Calculated properties

Within PBE, Al5CuW2 [P4/mmm, No. 123] (+1.6% biaxial strain in (110), no Poisson relaxation) is found to have a computed band gap of 0.0 eV. Within RPBE, zinc telluride (under 1 GPa) is found to have a computed band gap of 1.1 eV. In experiments on ZnTe (sphalerite, F-43m) at ambient pressure, the band gap is 2.2 eV.